First-principles data

With ωB97X-D3(BJ), we obtain for gaseous GeMeF3⁺ (doublet, cation of: trifluoro(methyl)germane) a stockholder (Hirshfeld) charge on Ge of 0.88 e, a Hirshfeld charge of the methyl ligand of 0.45 e, a partial charge per F atom (Hirshfeld) of -0.11 e, a Hirshfeld atomic spin population of germanium of 0.19, a sum of Hirshfeld atomic spin populations over the methyl ligand of 0.62 and an integrated spin density on each F atom (Hirshfeld partitioning) of 0.06.
With ωB97X-D3(BJ), we obtain for gaseous GeCl3(StBu)⁺ (doublet, cation of: (tert-butanethiolato)trichlorogermane) a stockholder (Hirshfeld) charge on Ge of 0.44 e, a partial charge per Cl atom (Hirshfeld) of -0.02 e, a Hirshfeld charge on the tert-butanethiolato ligand of 0.63 e, a Hirshfeld atomic spin population of germanium of 0.03, an integrated spin density on each Cl atom (Hirshfeld partitioning) of 0.00 and a Hirshfeld spin population on the tert-butanethiolato ligand of 0.94.
With ωB97X-D3(BJ), we obtain for gaseous GeMe2(OMe) (name: methoxodimethylgermanium) a stockholder (Hirshfeld) charge on Ge of 0.34 e, a lowest Hirshfeld charge on a single methyl ligand of -0.08 e, a most positive Hirshfeld partial charge among the CH3 ligands of -0.06 e, a Hirshfeld partial charge on the methoxido ligand of -0.20 e, a Hirshfeld atomic spin population of germanium of 0.68 and a minimum stockholder (Hirshfeld) spin population summed over the atoms of one methyl ligand of 0.10.
With ωB97X-D3(BJ), we obtain for gaseous GeMe2Et (name: ethyldimethylgermanium) a stockholder (Hirshfeld) charge on Ge of 0.27 e, a Hirshfeld charge on each CH3 ligand of -0.10 e, a Hirshfeld partial charge on the ethyl (Et) ligand of -0.09 e, a Hirshfeld atomic spin population of germanium of 0.73, a Hirshfeld spin population on each methyl ligand of 0.09 and a Hirshfeld spin population on the ethyl ligand of 0.10.
With ωB97X-D3(BJ), we obtain for gaseous GeF(NH2)⁺ (doublet, cation of: amidofluorogermanium) a stockholder (Hirshfeld) charge on Ge of 0.78 e, a stockholder (Hirshfeld) charge on F of -0.18 e, a Hirshfeld charge of the amido ligand of 0.40 e, a Hirshfeld atomic spin population of germanium of 0.03, a Hirshfeld atomic spin population of fluorine of 0.01 and a Hirshfeld spin population on the NH2 ligand of 0.96.
Calculations on gaseous GeBrI2 (name: bromodiiodogermyl radical) with ωB97X-D3(BJ) yield a stockholder (Hirshfeld) charge on Ge of 0.23 e, a stockholder (Hirshfeld) charge on Br of -0.12 e, a partial charge per I atom (Hirshfeld) of -0.06 e, a Hirshfeld atomic spin population of germanium of 0.50, a Hirshfeld atomic spin population of bromine of 0.13 and an integrated spin density on each I atom (Hirshfeld partitioning) of 0.18.
With ωB97X-D3(BJ), we obtain for gaseous GeF4(OH2)⁻ (doublet, in loosely held pieces, anion of: aquatetrafluorogermanium) a stockholder (Hirshfeld) charge on Ge of 0.37 e, a least positive Hirshfeld partial charge among the fluorine atoms of -0.34 e, a max. Hirshfeld charge on one F atom of -0.28 e, a Hirshfeld atomic spin population of germanium of 0.62, a lowest Hirshfeld spin population among the fluorine atoms of 0.04 and a highest fluorine atomic spin population (Hirshfeld) of 0.15.
Calculations on gaseous GeMe(OMe)3⁺ (doublet, cation of: trimethoxy(methyl)germane) with ωB97X-D3(BJ) yield a stockholder (Hirshfeld) charge on Ge of 0.66 e, a Hirshfeld charge of the methyl ligand of 0.10 e, a lowest charge on any coordinated methoxy group from Hirshfeld population analysis of -0.07 e, a most positive Hirshfeld partial charge on a single methoxide ligand of 0.37 e, a Hirshfeld atomic spin population of germanium of 0.01 and a sum of Hirshfeld atomic spin populations over the methyl ligand of 0.00.
With ωB97X-D3(BJ), we obtain for gaseous GeCl2Br2 (name: dibromodichlorogermane) a stockholder (Hirshfeld) charge on Ge of 0.37 e, a partial charge per Cl atom (Hirshfeld) of -0.11 e and a partial charge per Br atom (Hirshfeld) of -0.07 e.
Calculations on gaseous GeH2(iPr) (name: dihydrido(isopropyl)germanium) with ωB97X-D3(BJ) yield a stockholder (Hirshfeld) charge on Ge of 0.19 e, a q_Hirshfeld of each terminal H on the central Ge of -0.07 e, an isopropyl Hirshfeld charge of -0.05 e, a Hirshfeld atomic spin population of germanium of 0.79, a Hirshfeld spin population on each terminal H atom bonded to the central Ge of 0.05 and a Hirshfeld spin population on the isopropyl ligand of 0.11.
With ωB97X-D3(BJ), we obtain for gaseous GeO2⁺ (doublet, cation of: germanium dioxide) a stockholder (Hirshfeld) charge on Ge of 1.14 e, a least positive Hirshfeld partial charge among the oxygen atoms of -0.18 e, a max. Hirshfeld charge on one O atom of 0.04 e, a Hirshfeld atomic spin population of germanium of -0.01, a lowest Hirshfeld spin population among the oxygen atoms of 0.09 and a highest oxygen atomic spin population (Hirshfeld) of 0.91.
With ωB97X-D3(BJ), we obtain for gaseous GeMe2Br2⁺ (doublet, cation of: dibromodimethylgermane) a stockholder (Hirshfeld) charge on Ge of 0.49 e, a Hirshfeld charge on each CH3 ligand of 0.08 e, a partial charge per Br atom (Hirshfeld) of 0.17 e, a Hirshfeld atomic spin population of germanium of 0.01, a Hirshfeld spin population on each methyl ligand of 0 and an integrated spin density on each Br atom (Hirshfeld partitioning) of 0.50.
Calculations on gaseous GeFBr3⁻ (doublet, anion of: tribromofluorogermane) with ωB97X-D3(BJ) yield a stockholder (Hirshfeld) charge on Ge of 0.24 e, a stockholder (Hirshfeld) charge on F of -0.29 e, a least positive Hirshfeld partial charge among the bromine atoms of -0.34 e, a max. Hirshfeld charge on one Br atom of -0.28 e, a Hirshfeld atomic spin population of germanium of 0.33 and a Hirshfeld atomic spin population of fluorine of 0.02.
With ωB97X-D3(BJ), we obtain for gaseous GeCl3(OMe)⁻ (doublet, anion of: trichloro(methoxy)germane) a stockholder (Hirshfeld) charge on Ge of 0.29 e, a least positive Hirshfeld partial charge among the chlorine atoms of -0.36 e, a max. Hirshfeld charge on one Cl atom of -0.28 e, a Hirshfeld partial charge on the methoxido ligand of -0.30 e, a Hirshfeld atomic spin population of germanium of 0.43 and a lowest Hirshfeld spin population among the chlorine atoms of 0.09.
Calculations on gaseous GeH3(tBu) (name: (tert-butyl)germane) with ωB97X-D3(BJ) yield a stockholder (Hirshfeld) charge on Ge of 0.26 e, a q_Hirshfeld of each terminal H on the central Ge of -0.07 e and a q_Hirshfeld(tBu) of -0.05 e.
With ωB97X-D3(BJ), we obtain for gaseous GeCl2(NMe2)⁺ (singlet, cation of: dichloro(dimethylamido)germanium) a stockholder (Hirshfeld) charge on Ge of 0.67 e, a partial charge per Cl atom (Hirshfeld) of 0.06 e and a net charge on the dimethylamino ligand from Hirshfeld population analysis of 0.22 e.
With ωB97X-D3(BJ), we obtain for gaseous GeClI2⁺ (singlet, cation of: chlorodiiodogermyl radical) a stockholder (Hirshfeld) charge on Ge of 0.47 e, a stockholder (Hirshfeld) charge on Cl of 0.04 e and a partial charge per I atom (Hirshfeld) of 0.24 e.
Calculations on gaseous GeOCl2⁻ (doublet, anion of: dichlorooxogermanium) with ωB97X-D3(BJ) yield a stockholder (Hirshfeld) charge on Ge of 0.19 e, a stockholder (Hirshfeld) charge on O of -0.54 e, a partial charge per Cl atom (Hirshfeld) of -0.32 e, a Hirshfeld atomic spin population of germanium of 0.48, a Hirshfeld atomic spin population of oxygen of 0.28 and an integrated spin density on each Cl atom (Hirshfeld partitioning) of 0.12.
With ωB97X-D3(BJ), we obtain for gaseous GeMe3(OiPr)⁺ (doublet, cation of: isopropoxytrimethylgermane) a stockholder (Hirshfeld) charge on Ge of 0.53 e, a Hirshfeld charge on each CH3 ligand of 0.02 e, a Hirshfeld charge of the isopropoxy group of 0.42 e, a Hirshfeld atomic spin population of germanium of 0.01, a Hirshfeld spin population on each methyl ligand of 0.02 and a spin population on the O-i-Pr fragment from Hirshfeld analysis of 0.94.
With ωB97X-D3(BJ), we obtain for gaseous GeMe3(NMe2) (name: (dimethylamino)trimethylgermane) a stockholder (Hirshfeld) charge on Ge of 0.44 e, a Hirshfeld charge on each CH3 ligand of -0.09 e and a net charge on the dimethylamino ligand from Hirshfeld population analysis of -0.16 e.
With ωB97X-D3(BJ), we obtain for gaseous Ge(NMe2)⁺ (singlet, cation of: (dimethylamido)germanium) a stockholder (Hirshfeld) charge on Ge of 0.77 e and a net charge on the dimethylamino ligand from Hirshfeld population analysis of 0.23 e.
Calculations on gaseous Ge(OH)(OiPr) (name: hydroxo(isopropoxo)germanium) with ωB97X-D3(BJ) yield a stockholder (Hirshfeld) charge on Ge of 0.38 e, a Hirshfeld charge of the hydroxo ligand of -0.19 e and a Hirshfeld charge of the isopropoxy group of -0.18 e.
With ωB97X-D3(BJ), we obtain for gaseous GeHFCl⁻ (singlet, anion of: chlorofluorogermyl radical) a stockholder (Hirshfeld) charge on Ge of -0.06 e, a stockholder (Hirshfeld) charge on H of -0.17 e, a stockholder (Hirshfeld) charge on F of -0.36 e and a stockholder (Hirshfeld) charge on Cl of -0.41 e.
Calculations on gaseous GeMeBr3⁻ (doublet, anion of: tribromo(methyl)germane) with ωB97X-D3(BJ) yield a stockholder (Hirshfeld) charge on Ge of 0.19 e, a Hirshfeld charge of the methyl ligand of -0.17 e, a least positive Hirshfeld partial charge among the bromine atoms of -0.37 e, a max. Hirshfeld charge on one Br atom of -0.28 e, a Hirshfeld atomic spin population of germanium of 0.40 and a sum of Hirshfeld atomic spin populations over the methyl ligand of 0.06.
With ωB97X-D3(BJ), we obtain for gaseous GeF2 (name: difluorogermylene) a stockholder (Hirshfeld) charge on Ge of 0.51 e and a partial charge per F atom (Hirshfeld) of -0.26 e.
Calculations on gaseous GeH(OMe)3 (name: trimethoxygermane) with ωB97X-D3(BJ) yield a stockholder (Hirshfeld) charge on Ge of 0.57 e, a Hirshfeld charge q of the H atom bonded only to the central Ge of -0.03 e and a partial charge on each coordinated methoxy group in the Hirshfeld scheme of -0.18 e.
Calculations on gaseous GeMe3(dmae)⁺ (doublet, cation of: (2-dimethylaminoethoxy)trimethylgermane) with ωB97X-D3(BJ) yield a stockholder (Hirshfeld) charge on Ge of 0.48 e, a Hirshfeld charge on each CH3 ligand of -0.04 e, a Hirshfeld charge on the 2-dimethylaminoethoxo ligand of 0.65 e, a Hirshfeld atomic spin population of germanium of 0.00, a Hirshfeld spin population on each methyl ligand of 0 and a Hirshfeld spin population on the 2-dimethylaminoethoxo ligand of 0.99.
Calculations on gaseous GeCl3(OiPr) (name: trichloro(isopropoxy)germane) with ωB97X-D3(BJ) yield a stockholder (Hirshfeld) charge on Ge of 0.48 e, a least positive Hirshfeld partial charge among the chlorine atoms of -0.12 e, a max. Hirshfeld charge on one Cl atom of -0.11 e and a Hirshfeld charge of the isopropoxy group of -0.12 e.
Calculations on gaseous GeCl3(NMe2)⁺ (doublet, cation of: trichloro(dimethylamino)germane) with ωB97X-D3(BJ) yield a stockholder (Hirshfeld) charge on Ge of 0.50 e, a partial charge per Cl atom (Hirshfeld) of -0.02 e, a net charge on the dimethylamino ligand from Hirshfeld population analysis of 0.56 e, a Hirshfeld atomic spin population of germanium of 0.03, an integrated spin density on each Cl atom (Hirshfeld partitioning) of 0.01 and a Hirshfeld spin pop. on NMe2 of 0.95.
Calculations on gaseous GeMe(SiH3)⁻ (doublet, anion of: methyl(silyl)germanium) with ωB97X-D3(BJ) yield a stockholder (Hirshfeld) charge on Ge of -0.36 e, a Hirshfeld charge of the methyl ligand of -0.27 e, a Hirshfeld group charge q(silyl) of -0.36 e, a Hirshfeld atomic spin population of germanium of 0.78, a sum of Hirshfeld atomic spin populations over the methyl ligand of 0.07 and a Hirshfeld ρ_spin(SiH₃) of 0.15.
Calculations on gaseous GeHFCl2 (name: dichlorofluorogermane) with ωB97X-D3(BJ) yield a stockholder (Hirshfeld) charge on Ge of 0.48 e, a stockholder (Hirshfeld) charge on H of -0.01 e, a stockholder (Hirshfeld) charge on F of -0.23 e and a partial charge per Cl atom (Hirshfeld) of -0.12 e.
Calculations on gaseous GeMe2Br⁺ (singlet, cation of: bromodimethylgermanium) with ωB97X-D3(BJ) yield a stockholder (Hirshfeld) charge on Ge of 0.67 e, a Hirshfeld charge on each CH3 ligand of 0.13 e and a stockholder (Hirshfeld) charge on Br of 0.08 e.